DFT results

formula; symmetry; case; measured; functional; remark; electron affinity [eV]
h-magnesia(0001) slab; #194; 6.3-Å-thick slab; MgO (Fm-3m): electron affinity 1 eV; PBE; -; 2.26
MoSSe; #164; isolated sheet, 1 ML; -; HSE06@PBE; doubtful; 3.91
MgZnPI(112̄0) slab; #156; 6.4-Å-thick slab; -; HSE06; -; 3.21
1T-SnSSe; -; isolated sheet, 4 monolayers; -; PBE+D3; doubtful; 5.89
ordered Al₀.₃₇₅Ga₀.₆₂₅Te₀.₂₅Se₀.₂₅S₀.₅; -; isolated sheet; -; r2SCAN; doubtful; 3.61
Al3P2As; Imm2; (010) surface, 11.8 Å film; -; PBE+D3; -; 4.46
β-platinum diiodide(010) slab; -; 8.5-Å-thick slab; -; RPBE; -; 4.75
boron arsenide (BAs); #194; isolated sheet, 2 monolayers; -; LDA; -; 4.96